Computed values

GaAl6P4As3 (space group Imm2), Ge_P (site 2 of 2), 1 in 8 | DFT (r2SCAN) (remark: doubtful) | total magnetic moment per cell: 0.226 Bohr magnetons | highest spin moment of any atom: 0.043 Bohr magnetons
YNiSiN, (100) film, about 7 Å thick (on the ordered crystal's own axes), with Co for the outermost Ni | hybrid DFT (HSE06) | density of states within about 0.2 eV of the Fermi energy: 0.221 states/eV per atom
RuO3 (space group P6322), (11-20) surface, 7.1 Å film | DFT-PBEsol | density of states within about 0.2 eV of the Fermi energy: 0.560 states/eV per atom
Ti5WRu4 (space group P4/mmm), Vac_Ti^0 (site 1 of 3), 40-atom cell | DFT (r2SCAN) | density of states within about 0.4 eV of the Fermi energy: 0.569 states/eV per atom
RuCo3Ni3 (space group R3m), (11-20) surface, 3.8 Å film | DFT (r2SCAN) (remark: doubtful) | surface formation energy: 2.45 J m-2
CoNi2Al2, (001) film, about 7 Å thick (on the ordered crystal's own axes), with Ag for the outermost Ni | hybrid DFT (HSE06) | net magnetization: 0.11 μB/atom
Ag4CuIn (space group Cm), Cu_Ag^0 (next to 8 Ag and 4 In), 36-atom cell, from the pure elements | SevenNet-l3i5 (machine-learned potential) | formation energy: 0.22 eV
RuSbAs (space group P21/c), (100) surface, 10.8 Å film | DFT-PBEsol | vacuum work function: 4.50 eV